DFT results

At the DFT (PBEsol) level, the Σ53 (950)[001] symmetric tilt grain boundary in bcc Mo (remark: not checked against measurements) shows a work of separation of 4.72 J/m².
According to DFT (PBEsol), the (42-61) twin boundary in A3 Ru (remark: not checked against measurements) has a work of separation of 5.50 J/m².
According to DFT (PBEsol), the Σ15 (5-12)[11-2] symmetric tilt grain boundary in bcc W (remark: not checked against measurements) has a work of separation of 5.41 J/m².
At the DFT (PBEsol) level, the Σ9 (114)[1-10] symmetric tilt grain boundary in rock-salt TiN (remark: not checked against measurements) shows a work of separation of 2.26 J/m².
At the DFT (PBEsol) level, the Σ9 [1-10] (552)/(-1-12) ATGB in fcc Rh (remark: not checked against measurements) shows a work of separation of 4.18 J/m².
At the DFT (PBEsol) level, the Σ99 (771)[1-10] STGB in FCC gold (remark: not checked against measurements; a lower structure may exist; the work of separation may be too high; may not be converged; may depend on the cell's size) shows a work of separation of 2.00 J/m².
At the DFT (PBEsol) level, the Σ7 (0001) twist grain boundary in hcp Zr (remark: not checked against measurements) shows a work of separation of 3.23 J/m².
At the DFT (PBEsol) level, a Σ = 13 (431) symmetrical tilt boundary about [-111] in b.c.c. niobium (remark: not checked against measurements; the work of separation may be too high; may depend on the cell's size) shows a work of separation of 3.90 J/m².
At the RPBE level, the Σ3 (552)/(112)[1-10] asymmetric tilt grain boundary in CsCl-type RhAl (remark: not checked against measurements) shows a work of separation of 2.54 J/m².
According to RPBE, the Σ9 [1-10] (11 11 -1)/(-1-11) ATGB in fcc Cu (remark: not checked against measurements) has a work of separation of 1.78 J/m².
At the r2SCAN meta-GGA level, the fcc Ir Σ59(7-13)/[11-2] symmetric tilt boundary (remark: not checked against measurements) shows a work of separation of 4.69 J/m².
At the RPBE level, the Σ9 (552)/(-1-12)[1-10] asymmetric tilt grain boundary in CsCl-type RuAl (remark: not checked against measurements) shows a work of separation of 3.22 J/m².
At the RPBE level, the symmetric Σ17 (410) [001] tilt boundary in body-centered cubic tantalum (remark: not checked against measurements) shows a work of separation of 3.47 J/m².
At the r2SCAN meta-GGA level, the Σ5 (210)[001] symmetric tilt grain boundary in diamond-cubic Ge (remark: not checked against measurements) shows a work of separation of 2.04 J/m².
At the DFT (PBEsol) level, the (110) twin boundary in monoclinic ZrO$_{2}$ (remark: not checked against measurements; a lower structure may exist; the work of separation may be too high; may not be converged) shows a work of separation of 2.64 J/m².
According to DFT (PBEsol), the Σ11 (441)/(-2-25)[1-10] asymmetric tilt grain boundary in CsCl-type NiAl (remark: not checked against measurements) has a work of separation of 3.31 J/m².
According to DFT (PBEsol), the (11-1)/(-1-15)[1-10] asymmetric tilt CSL boundary (Σ = 3) in B1-phase MgO (remark: not checked against measurements) has a work of separation of 1.95 J/m².
According to RPBE, the Σ7 (0001) twist grain boundary in hcp Re (remark: not checked against measurements; the work of separation may be too high; may not be converged) has a work of separation of 4.04 J/m².
At the DFT (PBEsol) level, the boundary of a (11-21) twin in WC (structure type WC) (remark: not checked against measurements) shows a work of separation of 6.74 J/m².
According to r2SCAN meta-GGA, the (20-21) symmetric tilt boundary about the [1-210] axis in hexagonal close-packed Hf (remark: not checked against measurements) has a work of separation of 3.41 J/m².
At the r2SCAN meta-GGA level, the fcc Ag Σ21(4-21)[11-2] symmetric tilt GB (remark: not checked against measurements) shows a work of separation of 1.70 J/m².
At the RPBE level, the L12 Al3Sc(111) / 8.1 F atoms per nm² / L12 Al3Sc(111) junction (listed from the bottom up, close-packed rows parallel, the two leads twinned) (remark: the same calculation in r2SCAN missed its lab check; an idealized interface; a lower structure may exist) shows a work of separation (at the weakest cut) of 0.91 J/m².
According to DFT (PBEsol), a contact between two (110) faces of MoSi$_{2}$ in the C11b structure separated by 2.8 carbon atoms per square nanometre (stack given from the bottom upwards, close-packed rows aligned) (remark: the same calculation in r2SCAN missed its lab check; an idealized interface) has a work of separation (at the weakest cut) of 3.67 J/m².
According to r2SCAN meta-GGA, the (42-63) twin boundary in MoP of WC structure type (remark: not checked against measurements) has a work of separation of 2.89 J/m².
At the r2SCAN meta-GGA level, the (11-26) twin boundary in TaN of WC structure type (remark: not checked against measurements) shows a work of separation of 4.07 J/m².
According to RPBE, the Σ41 (910)[001] symmetric tilt grain boundary in fcc Al (remark: not checked against measurements; the work of separation may be too high; may not be converged; may depend on the cell's size) has a work of separation of 1.38 J/m².
According to RPBE, the Σ5 (001) twist grain boundary in fluorite CoSi2 (remark: not checked against measurements; may include another fault beside the boundary; a lower structure may exist) has a work of separation of 3.00 J/m².
According to HSE06 hybrid DFT, the Σ11 (332)[1-10] symmetric tilt grain boundary in diamond-cubic C (remark: not checked against measurements; the work of separation may be too high; may not be converged) has a work of separation of 7.45 J/m².
At the r2SCAN meta-GGA level, the contact between two (001) faces of C54-phase TiSi$_{2}$ with 3.4 interfacial oxygen atoms per square nanometer (close-packed rows parallel across the stack, lowermost layer listed first, axes a, b, c in order of increasing length) (remark: this method missed its lab check; an idealized interface; the parted faces rebuild) shows a work of separation (at the weakest cut) of 2.51 J/m².
At the HSE06 hybrid DFT level, the (102)[010] STGB in rutile SnO$_{2}$ (remark: not checked against measurements) shows a work of separation of 2.26 J/m².
At the r2SCAN meta-GGA level, the (101)[010] symmetric tilt grain boundary in θ-CuAl2 (remark: not checked against measurements; a lower structure may exist) shows a work of separation of 2.26 J/m².